DFT results

We ran r2SCAN on the (11-20) face of Sc2N [P63mc, No. 186] (4.8-Å-thick slab) (remark: doubtful: the cells may differ in a second way, such as a distortion that only some of them made, so their differences needn't come from the stated change) and found that its surface energy per unit area is 1.80 J/m2. We ran rigid-ion Morse (force field) on the (10-10) face of BaO [P63/mmc, No. 194] (15.6-Å-thick slab) and found that its surface energy per unit area is 0.46 J/m2. We ran PBEsol on the (110) face of HoCu2In [Fm-3m, No. 225] (4.6-Å-thick slab) and found that its surface energy per unit area is 1.10 J/m2. We ran MACE-MPA-0 (machine-learned potential) on the (010) surface of Zr3Ir2NiZnAl2 [Amm2] (18.3 Å film) and found that its surface energy per unit area is 1.99 J/m2. When the (001) face of γ-MnO2 [C2/m, No. 12] (6.0-Å-thick slab) is calculated with SevenNet-0 (machine-learned potential) (remark: not the ground state), the surface energy per unit area is 0.55 J/m2. When the (10-10) surface of La2BiS [R-3m] (7.6 Å film) is calculated with PBEsol, the surface energy per unit area is 1.03 J/m2. We ran PBEsol on the (100) face of SnGeO4 [Pmmm, No. 47] (7.6-Å-thick slab) and found that its surface energy per unit area is 1.85 J/m2. When the (11-20) face of La2CuZnSi2 [P-6m2, No. 187] (6.2-Å-thick slab) is calculated with AM05 (remark: doubtful: it includes the strain energy of another functional's geometry), the surface energy per unit area is 1.51 J/m2. We ran r2SCAN+SOC on the (11-20) face of HfPo [P63/mmc, No. 194] (7.4-Å-thick slab) (remark: doubtful: it includes the strain energy of another functional's geometry) and found that its surface energy per unit area is 0.52 J/m2. We ran EAM (force field) on the (100) face of Pt4CuAl3 [Fmmm, No. 69] (5.9-Å-thick slab) and found that its surface energy per unit area is 1.86 J/m2. We ran HISS on the (11-20) surface of TaVCrC2 [R3m] (4.5 Å film) (remark: doubtful: it includes the strain energy of another functional's geometry) and found that its surface energy per unit area is 3.26 J/m2. We ran HISS on the (10-11) face of Pd2AgSn4 [R-3m, No. 166] (11.2-Å-thick slab) (remark: doubtful: it includes the strain energy of another functional's geometry) and found that its surface energy per unit area is 0.69 J/m2. When the (110) face of Ir3Rh2 [I4/mmm, No. 139] (7.6-Å-thick slab) is calculated with PET-OMAD-S (machine-learned potential), the surface energy per unit area is 2.96 J/m2. We ran LDA on the (0001) face of TaSn2 [P6422, No. 181] (14.8-Å-thick slab) (remark: doubtful: it includes the strain energy of another functional's geometry) and found that its surface energy per unit area is 1.51 J/m2. We ran HSE12s on the (101) surface of Ag2Cu5 [I4/mmm] (8.2 Å film) (remark: doubtful: it includes the strain energy of another functional's geometry) and found that its surface energy per unit area is 1.17 J/m2. When the (100) surface of HfSnGe2O8 [Cmmm] (9.7 Å film) is calculated with vdW-DF3-opt2 (remark: doubtful: it includes the strain energy of another functional's geometry), the surface energy per unit area is 1.32 J/m2. When the (100) face of BaCuPS4 [I-4, No. 82] (6.8-Å-thick slab) is calculated with r2SCAN+SOC (remark: doubtful: it includes the strain energy of another functional's geometry), the surface energy per unit area is 0.18 J/m2. When the (11-20) surface of NiCu3Al3 [R3m] (6.7 Å film) is calculated with optPBE-vdW (remark: doubtful: it includes the strain energy of another functional's geometry), the surface energy per unit area is 1.30 J/m2. When the (100) face of Ba2AuSe [Cmcm, No. 63] (11.3-Å-thick slab) is calculated with PET-OMAD-S (machine-learned potential), the surface energy per unit area is 0.53 J/m2. We ran r2SCAN on the (001) face of HfSn2SiO8 [Immm, No. 71] (10.0-Å-thick slab) and found that its surface energy per unit area is 1.23 J/m2. When the (010) face of Pd6Cu5Ge [Cmmm, No. 65] (12.6-Å-thick slab) is calculated with PET-OMAD-S (machine-learned potential), the surface energy per unit area is 1.61 J/m2. When the (110) face of Sr2Si [Pnma, No. 62] (6.4-Å-thick slab) is calculated with PBEsol, the surface energy per unit area is 0.57 J/m2. We ran r2SCAN on the (10-10) face of HfZrSn [P-62m, No. 189] (13.3-Å-thick slab) and found that its surface energy per unit area is 1.91 J/m2. We ran r2SCAN+D4 on the (11-20) face of Ga4BP4Sb [R3m, No. 160] (5.7-Å-thick slab) and found that its surface energy per unit area is 0.67 J/m2.